DFT results

Calculations on a surface Co atom (bonded to 7 Si, and to Si of the adsorbate; 0.6 Å below the adsorbate-free surface's top heavy atom) beside intact adsorbed Si(OEt)4 on clean Si-Co-Si trilayer-terminated CoSi2(111) (at a coverage of 0.91/nm²) with r2SCAN+rVV10 yield a minimum bond distance r_min(Co–Si) of 2.25 Å, a d_max(Co–Si) of 2.34 Å and a d(Co–Si_ads) of 2.33 Å.